Computed values

Formula; Symmetry; Case; Method; Result
pseudowollastonite-type SrSiO3; -; -0.8% biaxial strain in the (100) plane; rigid-ion Morse (force field); "energy relative to the unstrained cell 0.681 meV/atom; mean in-plane stress, positive in tension -0.888 GPa"
zircon-type LuPO4; -; +1.5% uniaxial strain along [001]; r²SCAN+D4; "energy relative to the unstrained cell 2.536 meV/atom; uniaxial stress, positive in tension 4.701 GPa"
PtSe; R3m; +3% biaxial strain in the (0001) plane; PET-OMAD-S (machine-learned potential); "energy relative to the unstrained cell 12.98 meV/atom; mean in-plane stress, positive in tension 3.488 GPa"
Li2O; Fm-3m; +4.5% uniaxial strain along [001], other dimensions held; r²SCAN+D4; "energy relative to the unstrained cell 10.62 meV/atom; uniaxial stress, positive in tension 9.385 GPa"
ScAl5N6; P3m1; -1.5% biaxial strain in the (0001) plane; r2SCAN; "energy relative to the unstrained cell 6.894 meV/atom; mean in-plane stress, positive in tension -6.612 GPa"
tetragonal CdAg2SiSe4; I-42m, #121; +1% uniaxial strain along [001]; rMS-RPBEl; "energy relative to the unstrained cell 0.212 meV/atom; uniaxial stress, positive in tension 0.300 GPa"
stannite SnCdCu2Se4; -; +1.5% uniaxial strain along [001]; r²SCAN+D3(BJ)+SOC; "energy relative to the unstrained cell 0.619 meV/atom; uniaxial stress, positive in tension 0.561 GPa"
BC8 Si; -; -2.4% biaxial strain in the (001) plane, other dimensions held; PBEsol; "energy relative to the unstrained cell 14.62 meV/atom; mean in-plane stress, positive in tension -5.880 GPa"
tetragonal B2NP; I-42d, #122; -3.6% biaxial strain in the (001) plane; SevenNet-l3i5 (machine-learned potential); "energy relative to the unstrained cell 30.14 meV/atom; mean in-plane stress, positive in tension -16.16 GPa"
chalcopyrite MgSiAs2; -; +1.8% shear strain between [001] and [100]; r2SCAN; "energy relative to the unstrained cell 1.124 meV/atom; shear stress 0.856 GPa"
trigonal AlGa2NP2; P3m1, #156; +2% biaxial strain in the (0001) plane; PET-OMAD-S+D3(BJ) (machine-learned potential); "energy relative to the unstrained cell 7.791 meV/atom; mean in-plane stress, positive in tension 3.708 GPa"
tetragonal ZnMg3O4; P4/nmm, #129; -0.75% biaxial strain in the (001) plane; vdW-DF-cx; "energy relative to the unstrained cell 1.000 meV/atom; mean in-plane stress, positive in tension -2.219 GPa"
Cd2Zn3S2Te3; R3m; +0.8% biaxial strain in the (0001) plane; PET-OMat-S+D3(BJ) (machine-learned potential); "energy relative to the unstrained cell 1.051 meV/atom; mean in-plane stress, positive in tension 0.753 GPa"
rhombohedral WSc6O12; R-3, #148; +5.4% shear strain between [1-100] and [0001]; SevenNet-0 (machine-learned potential); "energy relative to the unstrained cell 8.619 meV/atom; shear stress 4.364 GPa"
monoclinic Tl2Li3Br5; C2/m, #12; +0.5% biaxial strain in the (001) plane; PBEsol; "energy relative to the unstrained cell 0.163 meV/atom; mean in-plane stress, positive in tension 0.195 GPa"
Mg2HfTiN4; P2/m; +1% uniaxial strain along [001]; PBEsol; "energy relative to the unstrained cell 1.315 meV/atom; uniaxial stress, positive in tension 4.223 GPa"
trigonal Zn2SSe; P3m1, #156; +0.75% uniaxial strain along [0001]; AM05; "energy relative to the unstrained cell 0.381 meV/atom; uniaxial stress, positive in tension 0.734 GPa"
trigonal GeSi10C; P3m1, #156; +0.75% biaxial strain in the (11-20) plane; MACE-MPA-0 (machine-learned potential); "energy relative to the unstrained cell 1.095 meV/atom; mean in-plane stress, positive in tension 1.219 GPa"
Zr2N2Se; P63/mmc; +1% biaxial strain in the (0001) plane, other dimensions held; PBEsol; "energy relative to the unstrained cell 3.694 meV/atom; mean in-plane stress, positive in tension 3.860 GPa"
trigonal HgO; P3221, #154; +4.5% biaxial strain in the (11-20) plane, other dimensions held; BLYP+D3(BJ); "energy relative to the unstrained cell 15.79 meV/atom; mean in-plane stress, positive in tension 2.883 GPa"
triclinic AlGaCdSSe3; P1, #1; -1% biaxial strain in the (001) plane; SevenNet-0 (machine-learned potential); "energy relative to the unstrained cell 0.626 meV/atom; mean in-plane stress, positive in tension -0.388 GPa"
3R-CuYO2; -; -2% biaxial strain in the (11-20) plane; MACE-MPA-0 (machine-learned potential); "energy relative to the unstrained cell 9.232 meV/atom; mean in-plane stress, positive in tension -4.677 GPa"
orthorhombic Sr3BaSbBr5; Imm2, #44; -2.4% biaxial strain in the (010) plane, other dimensions held; r2SCAN; "energy relative to the unstrained cell 8.909 meV/atom; mean in-plane stress, positive in tension -1.672 GPa"
trigonal AlGa2PAs2; P3m1, #156; +1.5% biaxial strain in the (0001) plane; OFR2; "energy relative to the unstrained cell 5.614 meV/atom; mean in-plane stress, positive in tension 2.357 GPa"